Q: What does HSE06 give for Ga on Si's site next to interstitial O in 4H-SiC (P63mc) (4H polytype, charge 0, spin 1/2, on the quasi-cubic site of Si, about Cs symmetry, nucleus: C with 4 Si at 1.86 to 1.90 Å, 2.83 Å from the atom with the most spin, mean of 2 alike)?
A: The isotropic ¹³C hyperfine coupling constant is 20.6 MHz, the anisotropic ¹³C HFC A_aniso (A∥ = A_iso + 2A_aniso) is 3.79 MHz, the atomic spin population (Voronoi partitioning) is 0.035 electrons, the net s-electron spin within the atom's projector augmented-wave sphere is 0.004 electrons and the p-projected spin magnetization within the atom's PAW sphere is 0.018 electrons.